Task: estimate the r²SCAN result for B on C's site next to Sc on Si's site in 4H-SiC in P63mc (4H polytype, charge 0, on the C site with 4 Si at 1.88 to 1.90 Å and the Si site with 4 C at 1.88 to 1.89 Å, atom: Sc with 3 C at 2.12 to 2.17 Å and 1 B at 2.22 Å, part of the defect).
Answer: ground-state Bader charge of Sc 1.68 e

Q: What does r²SCAN give for scandium replacing aluminum in NbAl3 in #139 (lowest-energy inequivalent site)?
A: The QTAIM atomic charge q(Sc) is 1.28 e, the magnetic moment on the Sc atom is 0 μB, the relaxation volume is 7.7 Å3, the closest Sc-Nb contact is 2.81 Å and the closest Sc-Al contact is 2.90 Å.

Task: estimate the r²SCAN result for cleavage through a sheet of Sc on Al sites in the (01-12) plane of Al2O3 in R-3c (corundum-type structure, 2.05 Sc per nm² or 1 per 2 primitive cells of the plane, neutral cell, cut between atomic planes 1.35 Å apart, with O outermost on both sides, with Sc in the crystal before cleaving).
Answer: QTAIM atomic charge q(Sc) 2.07 e, closest Sc-O contact 1.976 Å and dilation normal to the plane of the sheet 0.10 Å

Task: estimate the r²SCAN result for cleavage through a sheet of Sc on Mo sites in the (100) plane of Mo in Im-3m (2.52 Sc per nm² or 1 per 4 primitive cells of the plane, neutral cell, cut between atomic planes 1.58 Å apart, with Sc on the relaxed surface after cleaving) (remark: r2SCAN probably overstates the clean faces' magnetism).
Answer: QTAIM atomic charge q(Sc) 1.32 e, closest Sc-Mo contact 2.886 Å and height of scandium relative to the outermost substrate atom 0.47 Å

Q: What does r²SCAN give for a substitutional scandium atom in Ta in #229?
A: The QTAIM atomic charge q(Sc) is 1.36 e, the magnetic moment on the Sc atom is 0 μB, the relaxation volume is 3.8 Å3 and the closest Sc-Ta contact is 2.93 Å.